RuO4(ads) → RuO3(ads) + O(ads) on Ru(10-15) at a CO precoverage of 8.9 nm⁻², surface cell area 1.35 nm² by harmonic transition-state theory on rev-vdW-DF2 (remark: this method missed its lab check on clean surfaces' barriers; the layer rearranges into a higher form than its reference, and a lower one may exist; the barrier may be too high, as the path starts above the reactants' lowest state; the search may have missed a lower arrangement of the layer; the saddle is mainly another motion than the bond's breaking; may be too fast, as any rise to the separated fragments isn't counted) -> log10(k1/s⁻¹), forward step, T = 200 °C 9.8, log10(k1/s⁻¹), forward step, T = 300 °C 10.3, log10(k1/s⁻¹), forward step, T = 400 °C 10.7